When trigonal RbMnNpO6 (P312) is calculated with r2SCAN, the valence-band hole effective mass within the ab plane is 5.1 m_e and the hole mass parallel to the c-axis is 50 m_e.
When monoclinic Rb3Dy2BiTe6 (C2/m) is calculated with r2SCAN+rVV10, the hole mass along the b-axis is 1.3 m_e, the effective hole mass along a direction 3° from the a axis is 1.4 m_e and the hole effective mass at 3° from the normal to the ab plane is 5.2 m_e.